bare anatase TiO<sub>2</sub>(101), etch step *TiF + HF(g) → *TiF-F + H (on 1 O) (HF splitting its H-F bond; once the site has reacted with 1 HF), 1.16 nm² supercell | RPBE//r2SCAN+rVV10 (remark: not checked against measurements; other bonds change too) | net energy change ΔE from infinitely separated reactants to the lowest-energy product structure found for the same dissociation (whether or not bonded as in the equation): 0.20 eV